DFT results

According to r2SCAN+rVV10, the (11-20) CoNi3Cu2 surface [P3m1] (slab thickness = 4.9 Å) (remark: doubtful: it includes the strain energy of another functional's geometry) has a surface energy σ of 2.61 J/m^2.

At the r2SCAN meta-GGA level, the (001) surface of Cr [Pm-3n] (12.9 Å film) shows a surface energy σ of 3.83 J/m^2. As measured, Cr (phase not stated) has a mean surface energy of 2.3 J/m² (at melting point).

According to HSE03, the (11-20) TiTaNb2C3 surface [R3m] (slab thickness = 6.2 Å) (remark: doubtful: it includes the strain energy of another functional's geometry) has a surface energy σ of 3.49 J/m^2.

At the r2SCAN meta-GGA level, the (11-20) MgCuAs surface [P3m1] (slab thickness = 8.2 Å) shows a surface energy σ of 0.65 J/m^2.